DFT results

crystal & symmetry & theory & remark & result \\
\hline
InSb2Se4Br & C2/m & r2SCAN+rVV10 & - & gap slope with pressure -31.7 meV/GPa; calculated gap slope with log volume 0.93 eV; calculated least direct gap slope with log volume 0.53 eV; hydrostatic bulk modulus 29.3 GPa \\
Ag₆ClF₅ & C2/m & r²SCAN & - & gap slope with pressure -19.2 meV/GPa; calculated gap slope with log volume 0.78 eV; calculated least direct gap slope with log volume -0.38 eV; hydrostatic bulk modulus 40.9 GPa \\
Ruddlesden–Popper Sr₃Ti₂O₇ & - & r²SCAN & - & gap slope with pressure 12.8 meV/GPa; calculated gap slope with log volume -1.98 eV; calculated least direct gap slope with log volume -1.05 eV; hydrostatic bulk modulus 154 GPa \\
Al₂AsP & P4̄m2 & r²SCAN & - & gap slope with pressure -22.8 meV/GPa; calculated gap slope with log volume 1.89 eV; calculated least direct gap slope with log volume 1.58 eV; hydrostatic bulk modulus 83.0 GPa \\
KErTe₂ & R3̄m & r2SCAN+rVV10 & 4f levels left out & gap slope with pressure -82.7 meV/GPa; calculated gap slope with log volume 2.73 eV; calculated least direct gap slope with log volume 2.02 eV; hydrostatic bulk modulus 33.0 GPa \\
C10H15CaNO9P2 & P-1 & r2SCAN+rVV10 & - & gap slope with pressure 17.8 meV/GPa; calculated gap slope with log volume -0.46 eV; calculated least direct gap slope with log volume -0.64 eV; hydrostatic bulk modulus 26.1 GPa \\
BaMgTiF₇ & P2₁/c & r2SCAN+U & - & gap slope with pressure -1.2 meV/GPa; calculated gap slope with log volume 0.07 eV; calculated least direct gap slope with log volume 0.02 eV; log moment slope with log volume -0.02; hydrostatic bulk modulus 61.3 GPa \\
Ba₂P₂Se₆ & P2₁/c & r2SCAN+rVV10 & - & gap slope with pressure -17.1 meV/GPa; calculated gap slope with log volume 0.47 eV; calculated least direct gap slope with log volume -0.80 eV; hydrostatic bulk modulus 27.4 GPa \\
orthorhombic AgSCN & Pnnm & r²SCAN & - & gap slope with pressure 78.3 meV/GPa; calculated gap slope with log volume -1.35 eV; calculated least direct gap slope with log volume -1.35 eV; hydrostatic bulk modulus 17.2 GPa \\
Mg5ZnO6 & C2/m & r²SCAN & - & gap slope with pressure 46.3 meV/GPa; calculated gap slope with log volume -7.91 eV; calculated least direct gap slope with log volume -8.24 eV; hydrostatic bulk modulus 171 GPa \\
K₆Na₂MnW₆O₂₄·12H₂O & R3̄m & r2SCAN+U & - & gap slope with pressure 46.7 meV/GPa; calculated gap slope with log volume -1.69 eV; calculated least direct gap slope with log volume -1.75 eV; hydrostatic bulk modulus 36.3 GPa \\
BaMgGeS₄ & Fdd2 & r2SCAN+rVV10 & - & gap slope with pressure -22.1 meV/GPa; calculated gap slope with log volume 0.84 eV; calculated least direct gap slope with log volume 0.84 eV; hydrostatic bulk modulus 37.8 GPa \\